We ran DFT (PBEsol) on Cr₂Hf₃C₂N₃ (space group R3m) and found that its energy of formation is -0.99 eV/atom.
We ran PET-MAD-S 1.6 (machine-learned potential) on InMg₂SrGe (space group I4mm) and found that its energy of formation is -0.47 eV/atom.
When HfS (space group P63/mmc) is calculated with DFT (PBEsol), the energy of formation is -1.57 eV/atom.
We ran SOGGA11 on HfVTiTaS₈ (space group P2/m) (remark: doubtful: it includes the strain energy of another functional's geometry) and found that its energy of formation is -1.14 eV/atom.
We ran DFT-LDA on Sn₂PbCaO₆ (space group Fm3̄m) (remark: doubtful: it includes the strain energy of another functional's geometry) and found that its energy of formation is -1.99 eV/atom.
We ran DFT-LDA on TlLiNaPO₄ (space group I4̄) (remark: doubtful: it includes the strain energy of another functional's geometry) and found that its energy of formation is -2.19 eV/atom.
We ran DFT-LDA on Al₅Cu₃NiIr (space group P4mm) (remark: doubtful: it includes the strain energy of another functional's geometry) and found that its energy of formation is -0.46 eV/atom.
When ReCaSb₂ (space group P4/nmm) is calculated with r2SCAN meta-GGA, the energy of formation is -0.24 eV/atom.
When NbMoSi2C4 (space group P3m1) is calculated with RPA@r2SCAN, the energy of formation is 0.24 eV/atom.
We ran DFT-LDA on Ti₂ScSrBa₂O₉ (space group P3̄m1) and found that its energy of formation is -3.42 eV/atom.
We ran DFT (PBEsol) on Pt₂MoW (space group P4/mmm) and found that its energy of formation is -0.25 eV/atom.
When PdCu5 (space group P-62m) is calculated with DFT (PBEsol), the energy of formation is -0.04 eV/atom.
We ran r2SCAN meta-GGA on pyrite-type PtO₂ and found that its energy of formation is -0.59 eV/atom. Experimentally, PtO2 (phase not stated) has a formation enthalpy of -133.98 kJ/mol (298 K).
When ZnPb₂MgTe₄ (space group R3m) is calculated with MACE-MPA-0 (machine-learned potential), the energy of formation is -0.45 eV/atom.
When AlSBr (space group R3m) is calculated with RPA@r2SCAN, the energy of formation is -1.43 eV/atom.
When ferroelectric LiNbO3 (space group R3c) is calculated with MACE-MPA-0 (machine-learned potential), the energy of formation is -2.64 eV/atom. Experimentally, LiNbO3 (R3c) has a formation enthalpy of -1338 kJ/mol, or -2.774 eV/atom.